{"compound": "orthorhombic Sc₂Te", "space_group": "No. 62", "method": "r2SCAN, harmonic", "square root of the one-axis MSD of tellurium atoms at 298 K calculated with the r²SCAN functional [Å]": 0.083}